Calculated properties

Within ωB97X-D3(BJ), gaseous PO2Cl⁺ (doublet, cation of: chlorodioxophosphorus) is found to have a shortest P-O distance (center to ligand) of 1.432 Å, a longest P-O distance (center to ligand) of 1.547 Å, a P-Cl distance of 1.891 Å, a smallest Cl-P-O angle of 107 degrees, a largest Cl-P-O angle of 130 degrees and a O-P-O angle of 123 degrees.
a rutile TiO2 supercell (8 formula units) containing 2 oxygen vacancies and 4 Sc substituting for Ti (most stable configuration found, fully relaxed cell, P1 symmetry) was studied in DFT (PBEsol) (remark: not checked against measurements; the rutile cell is probably only metastable), where its effective coordination number of Ti equals 4.9, its largest displacement of Ti from its ideal site equals 0.90 Å and its largest displacement of O from its ideal site equals 0.76 Å.
an NbOI2-type monolayer of NbOBr2 (in a form with no polar shift, on its own relaxed lattice) was studied in r²SCAN+rVV10 (remark: not checked against measurements), where its energy relative to the polar form equals 14.15 meV per 8-atom cell.
Within transition-state theory on HSE06-D3(BJ)//r²SCAN+rVV10, the reaction O-AlMe(OiPr)* + O3 → O-Al(OiPr)(OOOMe)* (oxidant's insertion; following O-H* + AlMe2(OiPr) → O-AlMe(OiPr)* + CH4; the grafted Al is bonded to one O and one OH of the surface) on hydroxylated α-cristobalite SiO2(101) with 4.9 single silanols per nm² (A = 1.63 nm² per surface cell) (remark: not checked against measurements; a barrierless path may exist; a lower path may exist; one determinant describes ozone poorly) is found to have a log10 of the rate of crossing the barrier in s⁻¹ (from the gas at 1 Torr, per free site, 100 °C) of 1.0, a log10 of the rate of crossing the barrier in s⁻¹ (from the gas at 1 Torr, per free site, 200 °C) of 1.2, a log10 of the rate of crossing the barrier in s⁻¹ (from the gas at 1 Torr, per free site, 300 °C) of 1.4, a log10 of the rate of crossing the barrier in s⁻¹ (from the gas at 1 Torr, per free site, 400 °C) of 1.5 and a log10 of the rate constant of crossing the barrier in s⁻¹ (from the adsorbed state, 100 °C) of 10.0.